Calculated properties

With HSE06, we obtain for the (110) facet of Mg-Ta-Ru-Ir compound MgTaRuIr (F-43m, cubic) (11.0 Å thick film) an electron work function of 4.3 eV.
Calculations on the (110) facet of Rh-Pd-Zn-Ga compound RhPdZnGa (F-43m, cubic) (12.7 Å thick film) with HSE06 yield an electron work function of 4.8 eV.
With PBEsol, we obtain for the (110) facet of Ti-Ru-Al compound Ti5Ru4Al (P4/mmm, tetragonal) (4.3 Å thick film) an electron work function of 4.4 eV.
Calculations on the (110) facet of lithium lutetium nickel germanide LiLuNiGe (F-43m, cubic) (8.7 Å thick film) with PBEsol yield an electron work function of 2.7 eV.
With WC, we obtain for the (10-10) facet of Ru-Ir compound RuIr (P-3m1, trigonal) (4.7 Å thick film) an electron work function of 5.3 eV.
Calculations on the (100) facet of Cu-Sn compound Cu5Sn (Cmmm, orthorhombic) (7.6 Å thick film) with HSE06 yield an electron work function of 4.4 eV.
With HSE06, we obtain for a slab cut parallel to the (110) plane of Ta-W-Ru compound Ta4WRu (approx. thickness 9 Å, Os instead of the outermost Ru) an electron work function of 4.7 eV.
With PBEsol, we obtain for the (101) surface of Hf5VRu4 (P4/mmm) (12.6 Å film) (remark: not the ground state; doubtful) an electron work function of 3.8 eV.
Calculations on the (110) facet of Ti-Ta-Ru compound Ti4TaRu5 (P4/mmm, tetragonal) (6.5 Å thick film) with r2SCAN+SOC yield an electron work function of 4.6 eV.
Calculations on the (001) facet of Pt-Pd-Cu compound PtPd4Cu4 (I4/mmm, tetragonal) (5.6 Å thick film) with HSE06 yield an electron work function of 4.9 eV.
With r2SCAN, we obtain for the (110) facet of Sc-Ni-Ag compound Sc5NiAg4 (P4/mmm, tetragonal) (4.6 Å thick film) an electron work function of 3.4 eV.
With HSE06, we obtain for the (001) facet of yttrium copper phosphide YCu4P2 (P42/mnm, tetragonal) (7.5 Å thick film) an electron work function of 3.6 eV.
With PBEsol, we obtain for the (110) facet of cesium chromium fluoride Cs2CrF6 (Fm-3m, cubic) (6.3 Å thick film) an electron work function of 5.5 eV.
With WC, we obtain for the (100) facet of Sr-Mg-In compound SrMg2In6 (Immm, orthorhombic) (4.4 Å thick film) an electron work function of 3.2 eV.
With HSE06, we obtain for the (101) surface of Ag2Zn2Sn (P4/mbm) (10.7 Å film) an electron work function of 4.1 eV.
Calculations on the (100) facet of zirconium cobalt germanide Zr3CoGe2 (Pnma, orthorhombic) (5.3 Å thick film) with PBEsol yield an electron work function of 4.1 eV.
With PBEsol, we obtain for the (100) surface of MgAuZn2 (I4/mmm) (6.0 Å film) an electron work function of 4.2 eV.
Calculations on the (001) facet of titanium molybdenum carbide Ti3MoC3 (Cmcm, orthorhombic) (4.3 Å thick film) with LDA yield an electron work function of 4.3 eV.
With r2SCAN, we obtain for a slab cut parallel to the (100) plane of Mg-Cu-Zn compound Mg4CuZn (around 13 Å in thickness) an electron work function of 3.5 eV.
Calculations on the (001) surface of Hf2TiN2 (C2/m) (5.6 Å film) with r2SCAN yield an electron work function of 3.0 eV.
Calculations on the (110) facet of Ir-Rh compound Ir5Rh (Amm2, orthorhombic) (3.5 Å thick film) with HSE06 yield an electron work function of 4.9 eV.
With r2SCAN+SOC, we obtain for the (001) facet of tantalum molybdenum carbide Ta2Mo2C3 (C2/m, monoclinic) (10.4 Å thick film) an electron work function of 3.9 eV.
Calculations on the (001) surface of Mg2La3In4 (C2/m) (17.2 Å film) with HSE06 yield an electron work function of 3.3 eV.
Calculations on the (001) facet of titanium molybdenum silicide TiMoSi4 (C2/m, monoclinic) (21.2 Å thick film) with PBEsol yield an electron work function of 4.3 eV.